According to PET-MAD-S 1.6 (machine-learned potential), CaHg4S3Te2 (space group R3m) has an elastic constant C44 of 2.25 GPa and a Poisson's ratio (Hill average) of 0.413.
At the HSE level, CoCrPd2 (space group P4/mmm, no. 123) (remark: doubtful: it relaxed to a cell whose proportions differ from the given one's by over 8%) shows an elastic constant C44 of 50.73 GPa and a largest spin moment on one atom of 3.843 μB.
At the MACE-MPA-0 (machine-learned potential) level, CuAg2In (space group I4/mmm) shows an elastic constant C44 of 27.96 GPa and a Poisson's ratio (Hill average) of 0.421.
At the PET-OMat-S (machine-learned potential) level, AlIn6P7 (space group R3m, no. 160) shows an elastic constant C44 of 28.41 GPa, a Poisson's ratio (Hill average) of 0.274, a Vickers hardness (empirical estimate) of 4.897 GPa, a longitudinal speed of sound in a polycrystal of 4.909 km/s, a transverse speed of sound in a polycrystal of 2.738 km/s and an elastic Debye temperature of 308.1 K.
At the PET-OMAD-S (machine-learned potential) level, Al3Co2Mo (space group P4/mmm, no. 123) shows an elastic constant C44 of 134.7 GPa, a Poisson's ratio (Hill average) of 0.304, a longitudinal speed of sound in a polycrystal of 6.607 km/s, a transverse speed of sound in a polycrystal of 3.506 km/s and an elastic Debye temperature of 503.3 K.
According to MACE-MPA-0 (machine-learned potential), B2PSeTi4 (space group P-6m2, no. 187) has an elastic constant C44 of 118.5 GPa, a Poisson's ratio (Hill average) of 0.241, a longitudinal speed of sound in a polycrystal of 7.344 km/s, a transverse speed of sound in a polycrystal of 4.291 km/s and an elastic Debye temperature of 588.1 K.
According to PET-OMAD-S (machine-learned potential), ZnSiN2 (space group I-42d) has an elastic constant C44 of 156.7 GPa, a Poisson's ratio (Hill average) of 0.268, a longitudinal speed of sound in a polycrystal of 8.431 km/s, a transverse speed of sound in a polycrystal of 4.748 km/s and an elastic Debye temperature of 724.2 K.
According to PET-MAD-S 1.6 (machine-learned potential), Ir2NbRu (space group P4/mmm, no. 123) has an elastic constant C44 of 208.8 GPa, a Poisson's ratio (Hill average) of 0.241, a longitudinal speed of sound in a polycrystal of 5.457 km/s, a transverse speed of sound in a polycrystal of 3.189 km/s and an elastic Debye temperature of 429.5 K.
According to PET-OMat-S (machine-learned potential), AsIn4NPSb (space group I-4, no. 82) has an elastic constant C44 of 39.57 GPa, a highest zone-centre vibration of the computed cell of 447.7 cm⁻¹, an energy of mixing from In4NPAs2 and In4NPSb2 in the I-4 structure of -0.664 meV/atom, a Poisson's ratio (Hill average) of 0.289, a Vickers hardness (empirical estimate) of 4.269 GPa and a longitudinal speed of sound in a polycrystal of 4.132 km/s.
At the MACE-MPA-0+D3(BJ) (machine-learned potential) level, Cl6CsGaPb (space group P312, no. 149) shows an elastic constant C44 of 6.83 GPa, a Poisson's ratio (Hill average) of 0.399, a longitudinal speed of sound in a polycrystal of 2.503 km/s, a transverse speed of sound in a polycrystal of 1.025 km/s and an elastic Debye temperature of 105.6 K.
According to SevenNet-l3i5 (machine-learned potential), CdSb4SeTl4 (space group R3m, no. 160) has an elastic constant C44 of 7.51 GPa, a Poisson's ratio (Hill average) of 0.395, a longitudinal speed of sound in a polycrystal of 2.565 km/s, a transverse speed of sound in a polycrystal of 1.069 km/s and an elastic Debye temperature of 107.7 K.
At the GGA-PBEsol level, ScRhCuMg (space group F-43m) shows an elastic constant C44 of 55.37 GPa, a Drude plasma energy (mean over directions) of 5.723 eV, a resistivity times mean free path, ρλ (mean over directions) of 8.438 10⁻¹⁶ Ω m², a Poisson's ratio (Hill average) of 0.357, a longitudinal speed of sound in a polycrystal of 5.041 km/s and a transverse speed of sound in a polycrystal of 2.377 km/s.
At the PET-MAD-S 1.6 (machine-learned potential) level, Cl2FRb (space group P4/mmm, no. 123) shows an elastic constant C44 of 0.62 GPa and a Poisson's ratio (Hill average) of 0.369.
At the PET-OMat-S (machine-learned potential) level, Au4Cu (space group I4/mmm, no. 139) shows an elastic constant C44 of 24.13 GPa, a Poisson's ratio (Hill average) of 0.449, a longitudinal speed of sound in a polycrystal of 2.999 km/s, a transverse speed of sound in a polycrystal of 0.911 km/s and an elastic Debye temperature of 120.8 K.
At the PET-OMat-S (machine-learned potential) level, HfTiWSn (space group P4mm) shows an elastic constant C44 of 67.59 GPa, a Poisson's ratio (Hill average) of 0.330, a longitudinal speed of sound in a polycrystal of 4.196 km/s, a transverse speed of sound in a polycrystal of 2.115 km/s and an elastic Debye temperature of 265.7 K.
At the SevenNet-0 (machine-learned potential) level, NbNiTi (space group I4mm, no. 107) shows an elastic constant C44 of 17.11 GPa, a Poisson's ratio (Hill average) of 0.436, a longitudinal speed of sound in a polycrystal of 5.132 km/s, a transverse speed of sound in a polycrystal of 1.723 km/s and an elastic Debye temperature of 236.5 K.
According to MACE-MPA-0 (machine-learned potential), Pb4Se5TeZn2 (space group P-3m1, no. 164) has an elastic constant C44 of 21.15 GPa, a Poisson's ratio (Hill average) of 0.407, a longitudinal speed of sound in a polycrystal of 2.838 km/s, a transverse speed of sound in a polycrystal of 1.122 km/s and an elastic Debye temperature of 126.1 K.
According to SevenNet-0 (machine-learned potential), BaBi2O6 (space group P-31m, no. 162) has an elastic constant C44 of 26.10 GPa, a Poisson's ratio (Hill average) of 0.304, a longitudinal speed of sound in a polycrystal of 3.714 km/s, a transverse speed of sound in a polycrystal of 1.970 km/s and an elastic Debye temperature of 249.5 K.
At the PET-OMAD-S (machine-learned potential) level, CCu2LaRu2 (space group P4/mmm, no. 123) shows an elastic constant C44 of 31.71 GPa, a Poisson's ratio (Hill average) of 0.343, a longitudinal speed of sound in a polycrystal of 5.205 km/s, a transverse speed of sound in a polycrystal of 2.542 km/s and an elastic Debye temperature of 345.5 K.
At the PET-OMAD-S (machine-learned potential) level, AlCu4GeScTi (space group P4/mmm, no. 123) shows an elastic constant C44 of 62.11 GPa, a Poisson's ratio (Hill average) of 0.367, a longitudinal speed of sound in a polycrystal of 4.931 km/s, a transverse speed of sound in a polycrystal of 2.257 km/s and an elastic Debye temperature of 316.1 K.
At the SevenNet-l3i5 (machine-learned potential) level, BrI5MnRb2 (space group I4mm, no. 107) shows an elastic constant C44 of 3.78 GPa, a Poisson's ratio (Hill average) of 0.372, a longitudinal speed of sound in a polycrystal of 1.752 km/s, a transverse speed of sound in a polycrystal of 0.792 km/s and an elastic Debye temperature of 77.98 K.
At the GGA-PBEsol level, Ir2Si (space group Fm-3m, no. 225) shows an elastic constant C44 of 44.50 GPa, a Poisson's ratio (Hill average) of 0.377, a longitudinal speed of sound in a polycrystal of 4.897 km/s, a transverse speed of sound in a polycrystal of 2.175 km/s and an elastic Debye temperature of 299.0 K.
At the PET-OMAD-S (machine-learned potential) level, C5Si4Ti (space group I-4m2, no. 119) shows an elastic constant C44 of 74.01 GPa, a Poisson's ratio (Hill average) of 0.291, a longitudinal speed of sound in a polycrystal of 9.895 km/s, a transverse speed of sound in a polycrystal of 5.370 km/s and an elastic Debye temperature of 805.5 K.
At the EAM (force field) level, MoTa2 (space group P4/nmm, no. 129) shows an elastic constant C44 of 94.26 GPa, a Poisson's ratio (Hill average) of 0.331, a longitudinal speed of sound in a polycrystal of 4.640 km/s, a transverse speed of sound in a polycrystal of 2.331 km/s and an elastic Debye temperature of 302.2 K.